First-principles data

* tetragonal In4Ba9H (100) (space group I4/m): r²SCAN adsorption energy of whole NH3 in r2SCAN -0.70 eV
* tetragonal In3ZnBa (001) (space group I4mm): r²SCAN adsorption energy of whole NH3 in r2SCAN -0.50 eV
* monoclinic Mo3K2Se18 (100) (space group P21): r²SCAN adsorption energy of whole NH3 in r2SCAN -0.52 eV
* monoclinic SnY3Te2 (10-1) (space group C2/c): r²SCAN adsorption energy of whole NH3 in r2SCAN -1.09 eV
* tetragonal ThGeTe (001) (space group I4/mmm): r²SCAN adsorption energy of whole NH3 in r2SCAN -0.79 eV
* hexagonal Ta3CrS6 (0001) (space group P6322): r²SCAN adsorption energy of whole NH3 in r2SCAN -1.42 eV
* Pb2CdO2Br2 (space group C2/m), (001) surface: r²SCAN adsorption energy of whole NH3 in r2SCAN -0.28 eV
* tetragonal V5Ge2B (110) (space group I4/mcm): r²SCAN adsorption energy of whole NH3 in r2SCAN -1.43 eV
* orthorhombic CrHfSi (210) (space group Pnma): r²SCAN adsorption energy of whole NH3 in r2SCAN -1.32 eV
* orthorhombic Ga2CoMg (010) (space group Cmcm): r²SCAN adsorption energy of whole NH3 in r2SCAN -1.06 eV
* tetragonal Ni2Ta2Ti2C (101) (space group I-4m2): r²SCAN adsorption energy of whole NH3 in r2SCAN -1.23 eV
* monoclinic ordered MoAs1.5P0.5 (20-1) (space group Cm): r²SCAN adsorption energy of whole NH3 in r2SCAN -0.76 eV
* hexagonal Cu4Hf3Ge2 (11-21) (space group P-62m): r²SCAN adsorption energy of whole NH3 in r2SCAN -1.49 eV
* hexagonal Au3La (10-10) (space group P63/mmc): r²SCAN adsorption energy of whole NH3 in r2SCAN -0.85 eV
* trigonal ordered CuIn0.5Ga0.5O2 (10-10) (space group P-3m1): r²SCAN adsorption energy of whole NH3 in r2SCAN -1.03 eV
* monoclinic Sc6GeS5 (10-1) (space group C2/m): r²SCAN adsorption energy of whole NH3 in r2SCAN -0.92 eV
* tetragonal Ni2ZrSi2 (001) (space group I4/mmm): r²SCAN adsorption energy of whole NH3 in r2SCAN -1.07 eV
* monoclinic Sc5Te8 (11-1) (space group C2/m): r²SCAN adsorption energy of whole NH3 in r2SCAN -1.19 eV
* orthorhombic Eu3Ge5 (111) (space group Cmcm): r²SCAN adsorption energy of whole NH3 in r2SCAN -0.76 eV
* tetragonal Sc3LiSe4 (100) (space group I4/mmm): r²SCAN adsorption energy of whole NH3 in r2SCAN -0.95 eV
* rock-salt ZrN (100) (space group Fm-3m): r²SCAN adsorption energy of whole NH3 in r2SCAN -0.86 eV
* monoclinic TiOF (011) (space group P21/c): r²SCAN adsorption energy of whole NH3 in r2SCAN -1.21 eV
* orthorhombic Au3LaSr2 (010) (space group Cmmm): r²SCAN adsorption energy of whole NH3 in r2SCAN -0.69 eV
* orthorhombic Ba2KO (001) (space group Cmme): r²SCAN adsorption energy of whole NH3 in r2SCAN -0.52 eV